Simulation summary

| Compound | Case | Method | Remark | Result |
|---|---|---|---|---|
| bare (0001) face of ruthenium | reaction Ru(chd)(CO)3 → Ru(chd)(CO)3* (between the inhibitors; Ru(chd)(CO)3 = tricarbonyl(1,3-cyclohexadiene)ruthenium) at a full inhibitor layer of pyridine (bound by pyridine → pyridine*; 2.5 per nm²), A = 1.57 nm² per cell | rev-vdW-DF2//r2SCAN+rVV10 | not checked against measurements; the inhibitors move aside, over an unknown barrier | final-state energy with products adsorbed, relative to reactants at infinite separation -1.98 eV |
| Mo(110)-(2×1)-O surface (0.5 ML, threefold hollow sites) | reaction HfCl4 → HfCl3* + Cl* (dissociative adsorption), A = 1.12 nm² per surface cell | RPBE//r2SCAN+rVV10 | not checked against measurements | ΔE_rxn from the separated reactants to the product, at the most favourable site found -0.58 eV |
| Si4O5N2 (amorphous) | reaction Si-O + H2O → Si-OH + H-O of one molecule with one Si-O bond, attack at Si bearing 3 O and 1 N, leaving O attached to 2 Si with a bond angle of 91°, at one 1.67 Å bond selected for a low-energy product | r2SCAN+rVV10 | this method missed its lab check on reaction energies; a learned potential made the glass | ΔE_rxn (vs. free molecule + empty glass, negative = favourable) -1.21 eV |
| amorphous SiO2 surface with an OH density of 4.1 nm⁻² | reaction O-H* + HfCp2Me2 → O-Hf(C5H5)Me2* + CpH (HfCp2Me2 = bis(cyclopentadienyl)dimethylhafnium), A = 1.45 nm² per cell | r2SCAN+rVV10 | not checked against measurements; one patch of a glass that a learned potential made; the slab has a lower form | final-state energy with products adsorbed, relative to reactants at infinite separation -0.91 eV; energy of the separated products relative to the separated reactants -0.49 eV; energy of desorption of the volatile product 0.42 eV |